DFT results

At the GGA-PBEsol level, Sc3InN4 [Pm-3m] shows a unit-cell edge length a of 4.524 angstrom.

According to r2SCAN meta-GGA, BaRhPt2Ga4 [R-3m] has a unit-cell edge length a of 4.267 angstrom and a c-axis length of 29.20 angstrom.

According to r2SCAN meta-GGA, Al substituting for Cu in LaCuO3 [R-3c] (1 in 8) has a unit-cell edge length a of 5.475 angstrom, a c-axis length of 13.19 angstrom, a mean dopant–neighbour distance over the 6 closest atoms of 1.907 angstrom and a per-atom volume change ΔV/V_0 of -0.398 %.

At the r2SCAN meta-GGA level, Ru5Rh4Pt [Pm] shows a unit-cell edge length a of 2.707 angstrom, a b lattice parameter of 4.303 angstrom and a c-axis length of 11.90 angstrom.

At the r2SCAN meta-GGA level, Ti5Pd2NiSi8 [Pm] shows a unit-cell edge length a of 6.344 angstrom, a b lattice parameter of 3.694 angstrom, a c-axis length of 9.820 angstrom and a lattice angle β of the conventional cell of 93.38 degrees.

According to r2SCAN meta-GGA, a Co(Mn) center (site 4 of 4) in HfTa3Mn8 [P3m1] (12.5% Co doping) (remark: doubtful: the cells may be in different spin or electronic states, so their differences needn't come from the stated change) has a unit-cell edge length a of 4.882 angstrom, a c-axis length of 7.979 angstrom, a mean dopant–neighbour distance over the 6 closest atoms of 2.438 angstrom and a per-atom volume change ΔV/V_0 of -3.247 %.

According to r2SCAN meta-GGA, a Ge(Ga) center in In2GaAlS6 [C2/c] (on 1 of 4 sublattice sites) has a unit-cell edge length a of 11.55 angstrom, a b lattice parameter of 15.88 angstrom, a c-axis length of 5.827 angstrom, a mean dopant–neighbour distance over the 4 closest atoms of 2.224 angstrom and a per-atom volume change ΔV/V_0 of 0.205 %.

According to r2SCAN meta-GGA, NbMo3As6 [Cm] has a unit-cell edge length a of 13.32 angstrom, a b lattice parameter of 3.332 angstrom and a c-axis length of 9.666 angstrom.